First-principles data

| crystal | space group | system | functional | formation energy from the elements [eV/atom] |
|---|---|---|---|---|
| Sn₄InAu₃ | P3̄m1 | - | PET-MAD-S 1.6 (machine-learned potential) | -0.1 |
| TiS2 | - | sheet | PBEsol | -1.4 |